Calculated properties

NbYO4 in P2/c, no. 13 by LDA => CBM effective mass 1.86 m_e
Sn2S3Se in Cm, sheet, 3 layers by r2SCAN+D3(BJ) (remark: doubtful) => CBM effective mass 0.38 m_e
SnSiGe4N8 in C2/m, no. 12 by RPBE => CBM effective mass 0.21 m_e
MgZnSi2O6 in C2/c by PBE+D3(BJ) => CBM effective mass 0.45 m_e
SnTiSi2O8 in P3m1, no. 156 by r2SCAN => CBM effective mass 1.11 m_e
Ag5Cl3Br2 in Immm by PBEsol => CBM effective mass 0.22 m_e
Cs4H4Se3SO16 in P1, no. 1 by PBEsol => CBM effective mass 0.75 m_e
Zr2BaCaO6 in Amm2, no. 38 by r2SCAN => CBM effective mass 0.68 m_e
AlGa2SbAs2 in C2, no. 5 by PBE => CBM effective mass 0.05 m_e
CuTe2Cl in P21/c, no. 14 by PBE+D3(BJ) => CBM effective mass 0.59 m_e
MoWS2Te2 in Cm, no. 8 by PBE+D3(BJ) (remark: doubtful) => CBM effective mass 0.56 m_e
GaAl3Te2SeS in P3m1, no. 156 by r2SCAN+rVV10 => CBM effective mass 0.45 m_e
HgMgCd2S2Te2 in Cm, no. 8 by r2SCAN+D4 => CBM effective mass 0.13 m_e
Al2Ga3InP6 in C2, no. 5 by r2SCAN+D3(BJ)-ATM (remark: doubtful) => CBM effective mass 0.37 m_e
ordered AlAs0.5Sb0.5 in Pmm2, no. 25 by PBE => CBM effective mass 0.15 m_e
ordered SnS1.25Se0.75 in Cm, no. 8 by PBE+D3(BJ) (remark: doubtful) => CBM effective mass 0.33 m_e
Sn4S6TeSe in R3m, no. 160 by PBE => CBM effective mass 0.41 m_e
Cd3Se2S in Cmc21, no. 36 by PBEsol => CBM effective mass 0.07 m_e
Ti2N2ClBr in Pmm2 by PBE+D3(BJ) (remark: doubtful) => CBM effective mass 0.32 m_e
SnPb3Ge2P6 in P31m, no. 157 by r2SCAN => CBM effective mass 0.33 m_e
Sc2AlGaO6 in Cm by PBE => CBM effective mass 0.55 m_e
Cd5ZnMg2O8 in Cm, no. 8 by PBEsol => CBM effective mass 0.12 m_e
WCaPbBaO6 in I-4, no. 82 by r2SCAN => CBM effective mass 0.89 m_e
PtPdRb4C4 in C2/m, no. 12 by PBEsol (remark: doubtful) => CBM effective mass 0.35 m_e
NaRbS3 in Cmc21, no. 36 by revTPSS => CBM effective mass 0.61 m_e
InAlSc4N6 in Pm, no. 6 by PBEsol (remark: doubtful) => CBM effective mass 0.38 m_e
AsPTe3 in C2/m, no. 12, 2D slab, 2-layer by optB86b-vdW => CBM effective mass 0.08 m_e
Al4As3PO16 in I-4, no. 82 by PBE => CBM effective mass 0.66 m_e
AlInScY2N5 in Imm2, no. 44 by LDA => CBM effective mass 0.32 m_e
Li4Cl3Br in R-3m by PBE => CBM effective mass 0.45 m_e
Ga6As3PN2 in P1, no. 1 by LDA => CBM effective mass 0.09 m_e
Mg2SiGeN4 in Pc, no. 7 by PBEsol => CBM effective mass 0.31 m_e